HfV₄C₃ (space group P6₃/mmc) | r2SCAN | density of electronic states g(E) within roughly 0.4 eV on either side of the Fermi level 0.669 states/eV per atom
Mo2S3Se (space group P3m1) | PBE+D3(BJ) | length of lattice vector a 3.179 Å | lattice parameter c 12.23 Å | calculated density 5.694 g/cm3 | average nearest-neighbour interatomic distance 2.421 Å
In₆AlN₇ (space group C2/m) | r²SCAN+SOC (remark: doubtful: it includes the strain energy of another functional's geometry) | formation energy -0.1 eV per atom
Ga₃SbAs₂ (space group P3m1) | PET-MAD-S 1.6 (machine-learned potential) | mean atomic volume 25 Å³/atom
Ga₂PN (space group P4̄m2) | PBE | calculated density 4.797 g/cm3 | average nearest-neighbour interatomic distance 2.127 Å | length of lattice vector a 3.566 Å | lattice parameter c 5.020 Å | ⟨dNN⟩ (Ga site, 4-fold coordination) 2.187 Å
CuInO₂ (space group P4mm), at 4 GPa | TPSS | density of electronic states g(E) within roughly 0.2 eV on either side of the Fermi level 0.293 states/eV per atom | average band velocity magnitude at EF 5.687 10⁵ m/s
Tl2ClBr (space group P4mm), on the lattice of Cs2ClBr | PBE | average nearest-neighbour interatomic distance 3.273 Å | average Tl-site bond length (first coordination sphere) 3.956 Å
KLaTi2O6 (space group P4/mmm), -2.4% biaxial strain in the (001) plane | PET-OMat-S+D3(BJ) (machine-learned potential) | mean atomic volume 12 Å³/atom
IrSe2 (space group P-3m1), +1.2% biaxial strain in the (0001) plane | LDA | calculated bandgap 0.0 eV; vs experiment: IrSe2 (orthorhombic, Pnma): optical gap = 1.0 eV (polycrystal, p-type, approximate value)
SiGe₂Sb₄ (space group P2₁/m) | LDA | formation energy 0.3 eV per atom
SrLa₂HfO₆ (space group P2₁/c), +1.2% shear strain between [001] and [010] | LDA | average nearest-neighbour interatomic distance 2.151 Å | shortest Hf–neighbor distance in the first coordination shell 2.039 Å | longest Hf–neighbour distance in the first coordination sphere 2.093 Å
In₂Ga₃N₅ (space group C2), -1% uniaxial strain along [010] | PBEsol | me* 0.08 m_e
Fe3Pt6Ni2Ag (space group C2/m), -2.4% biaxial strain in the (010) plane | EAM (force field) | mean atomic volume 13 Å³/atom
Au₃Cu₃In₂Sn (space group P3m1), on the lattice of Au3Ag3In2Sn | PBE | average nearest-neighbour interatomic distance 2.765 Å | ⟨dNN⟩ (Cu site, 10-fold coordination) 2.978 Å
SbVBr8 (space group P2), -4.5% biaxial strain in the (010) plane, other dimensions held | PBE+D3(BJ) | strain energy per atom 14.94 meV per atom | mean in-plane stress (negative in compression) -2.021 GPa
Sr₂ZrTiO₆ (space group I4/m) | HSE06 | calculated minimum vertical band gap 4.232 eV